First-principles data

According to LAK on r²SCAN geometries, a Ga atom (neighbours O at 1.83, 1.83 and 1.87 Å; nearest metal Zn at 2.91 Å; 2.07 Å from the defect) at an O vacancy holding one H (charge 0; as H on metal; the missing O was bonded to 1 Ga and 3 Zn; nearest metals Zn at 1.7 Å, Zn at 1.9 Å, Ga at 2.1 Å, Zn at 2.2 Å and In at 3.4 Å) in amorphous InGaZnO4 (remark: not checked against measurements; a learned potential made the glass; it may ionize in a larger cell; the isotropic part lacks core polarization; this form is never the stable one in HSE06) has an isotropic component of the ⁶⁹Ga hyperfine coupling tensor of 463 MHz, a principal value of A(⁶⁹Ga) with the smallest magnitude of 426 MHz, a ⁶⁹Ga hyperfine tensor eigenvalue of second-largest magnitude of 430 MHz and a principal ⁶⁹Ga hyperfine coupling constant of largest magnitude of 532 MHz.

According to LAK on r²SCAN geometries, a Ga atom (neighbours O at 1.81, 1.88 and 2.11 Å; H at 1.63 Å; nearest metal Ga at 2.63 Å; 1.62 Å from the defect) at an O vacancy holding one H (charge 0; as H on metal; the missing O was bonded to 3 Ga; nearest metals Ga at 1.6 Å, Ga at 1.9 Å, Ga at 2.3 Å, In at 3.3 Å and In at 3.7 Å) in amorphous In-Ga mixed oxide with a molar In-to-Ga ratio of 1:2 (remark: not checked against measurements; a learned potential made the glass; it may ionize in a larger cell; the isotropic part lacks core polarization; this form is never the stable one in HSE06) has an isotropic component of the ⁶⁹Ga hyperfine coupling tensor of 235 MHz, a principal value of A(⁶⁹Ga) with the smallest magnitude of 196 MHz, a ⁶⁹Ga hyperfine tensor eigenvalue of second-largest magnitude of 202 MHz and a principal ⁶⁹Ga hyperfine coupling constant of largest magnitude of 308 MHz.

According to HSE06 on r²SCAN geometries, a Ga atom (neighbours O at 1.82, 1.85, 1.88 and 1.88 Å; nearest metal Ga at 2.90 Å; 3.18 Å from the defect) at an O vacancy with one H 2.5 Å away (charge 0; as H on metal; the missing O was bonded to 3 Ga; the metals nearest to the vacant site are Ga at 1.8 Å, Ga at 1.8 Å, Ga at 2.5 Å, Ga at 3.1 Å and Ga at 3.4 Å) in amorphous Ga$_2$O$_3$ (a-Ga$_2$O$_3$) (remark: not checked against measurements; a learned potential made the glass; this method's Ga and In couplings were 30 to 70% too small in two measured radicals; the isotropic part lacks core polarization; this form is never the stable one in HSE06) has an isotropic component of the ⁶⁹Ga hyperfine coupling tensor of 84.0 MHz, a principal value of A(⁶⁹Ga) with the smallest magnitude of 80.0 MHz, a ⁶⁹Ga hyperfine tensor eigenvalue of second-largest magnitude of 81.0 MHz and a principal ⁶⁹Ga hyperfine coupling constant of largest magnitude of 92.0 MHz.

According to HSE06 on r²SCAN geometries, a Ga atom (neighbours O at 1.86, 1.91, 2.02 and 2.07 Å; nearest metal Ga at 2.82 Å; 1.81 Å from the defect) with the most spin in its sphere at an O vacancy with one H 3.3 Å away (charge 0; as H on metal; the missing O was bonded to 3 Ga; the metals nearest to the vacant site are Ga at 1.4 Å, Ga at 1.8 Å, Ga at 2.2 Å, Ga at 3.2 Å and Ga at 3.6 Å) in amorphous In-Ga oxide (In:Ga = 1:5) (remark: not checked against measurements; a learned potential made the glass; this method's Ga and In couplings were 30 to 70% too small in two measured radicals; the isotropic part lacks core polarization; this form is never the stable one in HSE06) has an isotropic component of the ⁶⁹Ga hyperfine coupling tensor of 1801 MHz, a principal value of A(⁶⁹Ga) with the smallest magnitude of 1737 MHz, a ⁶⁹Ga hyperfine tensor eigenvalue of second-largest magnitude of 1738 MHz and a principal ⁶⁹Ga hyperfine coupling constant of largest magnitude of 1929 MHz.

At the r²SCAN level, a Ga atom (neighbours O at 1.88, 1.95, 1.97 and 2.05 Å; nearest metal Zn at 2.76 Å; 2.64 Å from the defect) with the most spin in its sphere at an O vacancy holding one H (charge 0; as H on metal; the missing O was bonded to 2 Ga and 1 Zn; nearest metals Zn at 1.6 Å, Ga at 2.0 Å, Ga at 2.6 Å, Ga at 3.2 Å and Zn at 3.2 Å) in amorphous Ga-Zn mixed oxide with a molar Ga-to-Zn ratio of 1:2 (remark: not checked against measurements; a learned potential made the glass; it may ionize in a larger cell; this method's Ga and In couplings were 30 to 70% too small in two measured radicals; the isotropic part lacks core polarization; this form is never the stable one in HSE06) shows an isotropic component of the ⁶⁹Ga hyperfine coupling tensor of 1740 MHz, a principal value of A(⁶⁹Ga) with the smallest magnitude of 1684 MHz, a ⁶⁹Ga hyperfine tensor eigenvalue of second-largest magnitude of 1689 MHz and a principal ⁶⁹Ga hyperfine coupling constant of largest magnitude of 1848 MHz.

According to HSE06 on r²SCAN geometries, a Ga atom (neighbours O at 1.84, 1.90 and 1.91 Å; H at 1.62 Å; nearest metal Ga at 2.86 Å; 1.62 Å from the defect) at an O vacancy holding one H (charge 0; as H on metal; the missing O was bonded to 2 Ga and 1 Zn; nearest metals Ga at 1.7 Å, Ga at 1.9 Å, Zn at 2.0 Å, Zn at 3.1 Å and Ga at 3.3 Å) in amorphous Ga-Zn mixed oxide with a molar Ga-to-Zn ratio of 2:1 (remark: not checked against measurements; a learned potential made the glass; it may ionize in a larger cell; this method's Ga and In couplings were 30 to 70% too small in two measured radicals; the isotropic part lacks core polarization; this form is never the stable one in HSE06) has an isotropic component of the ⁶⁹Ga hyperfine coupling tensor of -96.0 MHz, a principal value of A(⁶⁹Ga) with the smallest magnitude of -77.0 MHz, a ⁶⁹Ga hyperfine tensor eigenvalue of second-largest magnitude of -105 MHz and a principal ⁶⁹Ga hyperfine coupling constant of largest magnitude of -107 MHz.

At the LAK on r²SCAN geometries level, a Ga atom (neighbours O at 1.82, 1.86 and 1.95 Å; nearest metal Zn at 2.62 Å; 3.17 Å from the defect) with the most spin in its sphere at an O vacancy holding one H (charge 0; as H on metal; the missing O was bonded to 1 In, 1 Ga and 1 Zn; nearest metals Zn at 2.3 Å, Ga at 2.4 Å, In at 2.6 Å, Ga at 2.9 Å and Zn at 3.1 Å) in amorphous multicomponent oxide with In, Ga and Zn cations in a mole ratio of 1:4:1 (remark: not checked against measurements; a learned potential made the glass; the isotropic part lacks core polarization; this form is never the stable one in HSE06) shows an isotropic component of the ⁶⁹Ga hyperfine coupling tensor of 2422 MHz, a principal value of A(⁶⁹Ga) with the smallest magnitude of 2350 MHz, a ⁶⁹Ga hyperfine tensor eigenvalue of second-largest magnitude of 2357 MHz and a principal ⁶⁹Ga hyperfine coupling constant of largest magnitude of 2559 MHz.

At the HSE06 on r²SCAN geometries level, a Ga atom (neighbours O at 1.81, 1.82, 1.82 and 1.93 Å; nearest metal Ga at 2.87 Å; 3.09 Å from the defect) at an O vacancy with one H 2.2 Å away (charge 0; as H on metal; the missing O was bonded to 2 Ga and 1 Zn; the metals nearest to the vacant site are Ga at 1.8 Å, Ga at 2.0 Å, Zn at 2.4 Å, Ga at 3.1 Å and Ga at 3.1 Å) in amorphous Ga-Zn mixed oxide with a molar Ga-to-Zn ratio of 5:1 (remark: not checked against measurements; a learned potential made the glass; this method's Ga and In couplings were 30 to 70% too small in two measured radicals; the isotropic part lacks core polarization; this form is never the stable one in HSE06) shows an isotropic component of the ⁶⁹Ga hyperfine coupling tensor of -34.4 MHz, a principal value of A(⁶⁹Ga) with the smallest magnitude of -33.4 MHz, a ⁶⁹Ga hyperfine tensor eigenvalue of second-largest magnitude of -34.2 MHz and a principal ⁶⁹Ga hyperfine coupling constant of largest magnitude of -35.6 MHz.

According to LAK on r²SCAN geometries, a Ga atom (neighbours O at 1.92, 1.92, 1.93, 1.94 and 2.02 Å; nearest metal Zn at 3.11 Å; 4.55 Å from the defect) at an O vacancy with one H 2.8 Å away (charge 0; as H on metal; the missing O was bonded to 1 In, 1 Ga and 2 Zn; the metals nearest to the vacant site are Ga at 2.0 Å, In at 2.0 Å, Zn at 2.2 Å, Zn at 2.5 Å and In at 3.6 Å) in amorphous In-Ga-Zn oxide (In:Ga:Zn = 3:2:1) (remark: not checked against measurements; a learned potential made the glass; it may ionize in a larger cell; the isotropic part lacks core polarization; this form is never the stable one in HSE06) has an isotropic component of the ⁶⁹Ga hyperfine coupling tensor of 104 MHz, a principal value of A(⁶⁹Ga) with the smallest magnitude of 100 MHz, a ⁶⁹Ga hyperfine tensor eigenvalue of second-largest magnitude of 100 MHz and a principal ⁶⁹Ga hyperfine coupling constant of largest magnitude of 113 MHz.